Calculated properties

compound	space group	functional	result
tetragonal AgCu<sub>2</sub>AlO<sub>4</sub>	I-42m, no. 121	HISS	highest spin moment of any atom 0.794 Bohr magnetons
Cs4OBrI	I4mm	r²SCAN	mean atomic volume 45.4 Å³/atom